Simulation summary

* perovskite BaZrO3 with 1 W for Zr and 1 Ba vacancy in 8 formula units, lowest arrangement found, stress-free, space group R3m, pseudocubic axes a ≤ b ≤ c: DFT-LDA (remark: not checked against measurements; includes local shifts around the defects) average polar shift of Zr in the a direction 0.039 angstrom, mean Zr polar displacement along the b axis 0.039 angstrom, average polar shift of Zr in the c direction 0.039 angstrom, point-charge polarization with formal ionic charges 10.0 μC/cm²
* perovskite SrZrO3 with 1 Ca for Zr and 1 O vacancy in 8 formula units, lowest arrangement found, stress-free, space group P1, pseudocubic axes a ≤ b ≤ c: DFT (PBEsol) (remark: not checked against measurements; includes local shifts around the defects) average polar shift of Zr in the a direction 0.034 angstrom, mean Zr polar displacement along the b axis 0.007 angstrom, average polar shift of Zr in the c direction 0.007 angstrom
* perovskite-phase BaZrO3 with 1 barium substituted for zirconium and 1 oxygen vacancy for every 8 formula units, lowest-energy config. found, stress = 0, SG P1, pseudocubic a ≤ b ≤ c: DFT (PBEsol) (remark: not checked against measurements; includes local shifts around the defects) average polar shift of Zr in the a direction 0.113 angstrom, mean Zr polar displacement along the b axis 0.035 angstrom, average polar shift of Zr in the c direction 0.016 angstrom